HfO$_{2}$(-111) (monoclinic, clean surface), surface O atom (bonded to 2 Hf, and to Si of the adsorbate; 0.1 Å above the adsorbate-free surface's top heavy atom) beside reacted SiCl4 (split into Cl3Si (on Hf and O) and Cl (on Hf)), areal coverage of 0.76 per square nanometer by r²SCAN ΔSCF on r²SCAN+rVV10 geometries (remark: its lab check passed, but had no case like this; other products may be lower) → O 1s XPS peak position on a binding-energy scale zeroed at the adsorbate-free surface's vacuum level and calibrated with one measured line 537.04 eV, O 1s BE shift from the substrate signal 1.55 eV, initial-state part of BE(O 1s) − BE(substrate O 1s) 0.82 eV, ΔBE_final(O 1s) vs. substrate peak 0.73 eV
hydroxylated (0001) surface of α-Al$_{2}$O$_{3}$ with a bridging OH density of 15.3 nm⁻², surface O atom (bonded to 2 Al, and to Al of the adsorbate; level with the adsorbate-free surface's top heavy atom) beside the adsorbed product of the step O-H* + AlMe2Cl → O-AlMeCl* + CH4, areal coverage of 0.73 per square nanometer by PBEsol ΔSCF on r²SCAN+rVV10 geometries (remark: its lab check passed, but had no case like this; the product may have lower forms) → O 1s XPS peak position on a binding-energy scale zeroed at the adsorbate-free surface's vacuum level and calibrated with one measured line 534.11 eV, O 1s BE shift from the substrate signal -0.23 eV
hydroxylated α-cristobalite SiO$_{2}$(101) (single silanols, 4.9 OH/nm²), surface O atom (bonded to Si, and to Zr of the adsorbate; 0.4 Å below the adsorbate-free surface's top heavy atom) beside the adsorbed product of the step O-Zr(NMe2)3* + H2O → O-Zr(NMe2)2(OH)* + HNMe2 (earlier: Zr(NMe2)4 binds at O-H and loses NMe2 as HNMe2), areal coverage of 0.61 per square nanometer by HSE06 ΔSCF on r²SCAN+rVV10 geometries (remark: its lab check passed, but had no case like this; the product may have lower forms) → O 1s XPS peak position on a binding-energy scale zeroed at the adsorbate-free surface's vacuum level and calibrated with one measured line 536.81 eV, O 1s BE shift from the substrate signal -1.15 eV